First-principles data

amorphous indium gallium zinc oxide with an atomic ratio of In:Ga:Zn = 10:1:1, In atom (bonded to 6 O; 2.69 Å from the defect) at interstitial H (charge +1; as a hydroxyl; nearest metals Zn at 2.5 Å, In at 2.7 Å, In at 2.8 Å, In at 2.8 Å and In at 3.4 Å) by HSE06 on r2SCAN geometries (remark: such values missed their lab check, which had only other elements; a learned potential made the glass) => quadrupole coupling C_Q of ¹¹⁵In -373 MHz
In-Zn-O in the amorphous phase (In:Zn at. ratio 5:1), In atom (bonded to 6 O; 3.18 Å from the defect) at an O vacancy (charge +2; the missing O was bonded to 3 In; nearest metals In at 2.3 Å, In at 2.5 Å, In at 2.8 Å, In at 3.2 Å and In at 3.2 Å) by HSE06 on r2SCAN geometries (remark: such values missed their lab check, which had only other elements; a learned potential made the glass) => quadrupole coupling C_Q of ¹¹⁵In -175 MHz